According to r2SCAN, La2CdGeO6 in R-3 has an electron effective mass for density of states calculations of 0.55 m₀, a conduction band effective density of states N<sub>c</sub> at 300 K of 1e+19 cm^-3, a ΔE to next CB of 0.85 eV, an effective hole mass of 2.7 m₀, a hole density-of-states effective mass of 11 m₀ and a 300 K effective density of valence-band states N<sub>V</sub> of 9e+20 cm^-3. At the r2SCAN level, Cr<sub>3</sub>GeC<sub>2</sub> in P6<sub>3</sub>/mmc, no. 194 shows an electric field gradient V<sub>zz</sub> at Ge of -20.6 ×10²¹ V/m², a germanium electric field gradient (EFG) asymmetry parameter of 0.00, a magnitude of C<sub>Q</sub>(Ge) of 97.7 MHz, a maximum germanium nuclear quadrupole resonance (NQR) frequency of 16.3 MHz, an electric field gradient V<sub>zz</sub> at C of 0.45 ×10²¹ V/m² and a carbon electric field gradient (EFG) asymmetry parameter of 0.00. According to r2SCAN, Ca<sub>2</sub>MgIn<sub>2</sub> in P4/mbm, no. 127 has a 5s orbital population per In atom (occupied states) of 1.5, a DOS-weighted average of E − E<sub>F</sub> over occupied In 5s states of -5.34 eV, a 5p orbital population per In atom (occupied states) of 3.1 and a DOS-weighted average of E − E<sub>F</sub> over occupied In 5p states of -1.56 eV. At the r2SCAN level, Y2Rh2Ag in P4/mbm shows a formation energy of -0.66 eV atom⁻¹.